Cd1 S3 Zn2 (space group Cmc2_1) by DFT-LDA -> enthalpy of mixing ΔH_mix from the P63mc end members ZnS and CdS 5.536 meV per atom